| Compound | Space group | Theory | Volume [Å³ per atom] |
|---|---|---|---|
| cubic SrAlO3 | Pm-3m | PBEsol+D3(BJ) | 10.7 |